First-principles data

Formula; Case; Functional; Remark; Mean bond length of Cl bound to 1 cation (at the face with the lower vacuum level) [Å]; Mean Bader charge of Cl bound to 1 cation (at the face with the lower vacuum level) [e]; Mean bond distance from O to its 3 nearest-neighbor cations at the surface where the vacuum level is lower [angstrom]; avg. O Bader charge (bound to 3 cations, lower-E_vac face) [e]
t-Hf0.5Zr0.5O2 (112) slab in vacuum (P42/nmc, 8 cation layers); alternating Hf/Zr planes, 2 Cl substituting for each of 1 O per 37 Å² per side, indexed to a 3.6 × 3.6 × 5.2 Å cell; r2SCAN+rVV10; "not checked against measurements; it may have no barrier to the lower form; only metastable"; 2.41; -0.66; 2.08; -1.29